{"formula": "LaZn₂", "sg": "P6/mmm, No. 191", "xc": "r2SCAN meta-GGA", "net magnetization [μB/atom]": 0.14}
{"formula": "K₃MnN₃", "sg": "C2/m, No. 12", "xc": "HSE06 hybrid DFT", "calculated band gap [eV]": 2.36}